Computed values

reaction Mo((CH3)3CN)2Cl* → Mo((CH3)3CN)Cl* + (CH3)3CN* on Mo(110); rev-vdW-DF2 (remark: this method puts whole depositions too far uphill); ΔE of reaction with adsorbates at infinite separation: -1.08 eV